Calculated properties

We ran DFT-HSE06 on Mo on In's site next to Si on In's site in bixbyite In2O3 [Ia-3] (charge +2, spin 1, on the In site with 6 O at a mean 2.19 Å and the In site with 6 O at a mean 2.19 Å, about C1 symmetry, nucleus: Mo with 6 O at 1.92 to 2.27 Å, part of the defect and with the most spin) (remark: transition-metal guests' couplings missed their lab check; the orbital term is left out, and may be large) and found that its principal value of A(⁹⁵Mo) smallest in magnitude is 58.8 MHz, its intermediate-magnitude principal value of the ⁹⁵Mo hyperfine tensor is 88.0 MHz, its largest-magnitude principal value of the ⁹⁵Mo hyperfine tensor is 98.7 MHz and its ⁹⁵Mo isotropic HFCC due to spin polarization of the core electrons is 17.8 MHz.